DFT results

Formula	Space group	Case	Theory	Remark	Result
the reaction Ru(acac)3* → Ru(acac)2* + acac* on Ru(10-15) precovered with 5.9 CO per nm²	-	1.69 nm² cell, acac: acetylacetonate	harmonic transition-state theory on RPBE//rev-vdW-DF2	may be too fast, as any rise to the separated fragments isn't counted; the reactant is unbound in this method, so this means little	log10 of the forward rate constant in s⁻¹ at 200 °C 11.0; log10 of the forward rate constant in s⁻¹ at 300 °C 11.5; log10 of the forward rate constant in s⁻¹ at 400 °C 11.8
polar orthorhombic (Pca21) Hf0.5Zr0.5O2 with Ca on 6.25% of the cation sites and compensating vacancies on 3.12% of the O sites	-	(111) film, -2% biaxial strain, one Hf15Zr15Ca2O62 SQS, lowest-barrier unconstrained switching path found, 32 f.u.	DFT-LDA	not checked against measurements	energy barrier to polarisation reversal, ΔEb 27.4 meV per formula unit
reaction in which H2SO5 oxidises the Ge–Ge bond of the germanium model fragment GeH2(OH)-GeH3 in an aqueous medium	-	extra explicit H2O: 3, etchant: 1 M and preassociated, oxidation: multistep	LC-ωPBE-D3(BJ)/SMD//B3LYP-D4	this method missed its lab check; B3LYP-D4 and ωB97M-V disagree, so the saddle may be misplaced; ωB97M-V's barriers for Ge and SiGe are far above those from measured etch rates	largest free energy barrier at 25 °C measured from the reactants or any preceding minimum 138.1 kJ/mol; log10(k_Eyring/s⁻¹) per bond at 25 °C with 1 mol/L pre-associated etchant -11.4
monoclinic HfO2	P21/c	Sn on Hf's site next to interstitial H, net spin 0 μB at charge -1 and 1 μB at charge -2, in a metastable form at charge -1	HSE	one charge is never the lowest (negative U); the pair isn't bound at some charges; from an extrapolated curve; such barriers missed their lab check, and real ones can be far lower	classical electron-capture energy barrier from the crossing of the configuration-coordinate curves, initial charge -1 0.03 eV; non-radiative electron-capture barrier by Marcus theory, starting from charge state -1 0.04 eV
aqueous etch step in which HF breaks the Si-O bond of the Al-silicate cluster SiF3-OAl(OH)2(H2O)	-	associative pathway, 3 additional explicit waters, etchant concentration 1 mol/L	r²SCAN-D4/SMD//B3LYP-D4	this method missed its lab check; the change with temperature is unreliable; the metal has fewer neighbors than in many solids, so may react far more easily than its film; the metal may hold too few waters; forms with a further bridge, which can be much lower, were left out	log10 of the Eyring rate constant per bond (s⁻¹) at 80 °C and 1 M etchant 7.2
W	Im-3m	foreign Ru atom on the (110) crystal face, Ru terrace adatom, non-reconstructed (5 4 -1) slab, steps ∥ [1-11], 11.6 Å terraces, 8.2 Å of step per adatom	GGA-PBEsol	-	Ru magnetic moment 0.0 μB
AlP (F-43m) with Si on 1.56% of the Al sites (3.8×10²⁰ cm⁻³)	-	periodic array of neutral dopants, at the undoped r2SCAN lattice, no spin-orbit coupling	TASK on r²SCAN geometries	not checked against measurements	n/ND 1
Si3H8(ads) → SiH3SiHSiH3(ads) + H(ads) on TiSi2(111) (C54 phase, Si termination, I precoverage 5.9 nm⁻²)	-	in-plane cell area 1.36 nm²	r²SCAN+rVV10//rev-vdW-DF2	the same calculation in rev-vdW-DF2 missed its lab check on clean surfaces' barriers; the surface itself rearranges; the layer rearranges into a higher form than its reference, and a lower one may exist; the layer has a lower arrangement that the search missed	reverse activation barrier from the separately adsorbed products 1.13 eV
a-Si:H with 10 at.% H (H12Si108 model)	-	reaction Si-Si + H2S → Si-SH + H-Si of one molecule with one Si-Si bond, cleaving one typical 2.41 Å bond, attacked Si 4-fold and leaving Si 4-fold coordinated by Si, angles to the bond at the leaving atom 90°, 107° and 118°	transition-state theory on r²SCAN+rVV10	not checked against measurements; a learned potential made the glass; may be several orders of magnitude too high; no tunnelling or back reaction	log10 of the rate constant in s⁻¹ from the pre-reaction complex at 25 °C -6.3
the gas-phase abstraction Ti(CH3)Cl3 + CH3 → Ti(CH3)Cl2 + CH3Cl	-	-	ωB97M-V//ωB97X-D3(BJ)	-	Eckart tunneling coefficient of the highest-lying transition state at 100 °C 1.5; Eckart tunneling coefficient of the highest-lying transition state at 200 °C 1.3; Eckart tunneling coefficient of the highest-lying transition state at 300 °C 1.2; Eckart tunneling coefficient of the highest-lying transition state at 400 °C 1.1
alpha-Al2O3	-	Cu-N pair (Cu_i–N_O), charge +1, spin 1/2, about C1 symmetry, nucleus: Cu with 1 N at 1.90 Å, 5 O at 1.96 to 2.05 Å and 2 Al at 2.22 to 2.25 Å, part of the defect and with the most spin	HSE	not checked against measurements	⁶³Cu NQCC (eQV_zz/h) -92.9 MHz; ηQ 0.18
pre-reactive complex in the gas-phase reaction of MoO2Br2 with Si(NH2)4 to give MoO2(NH2)Br and SiBr(NH2)3	-	singlet; second reactant: a molecular model of an amino group; surface modeled: silicon nitride	ωB97X-D3(BJ)	-	r(Si–Br) for the bond made in the reaction 3.50 Å; Mayer bond order of the Si–Br bond formed in the reaction 0.04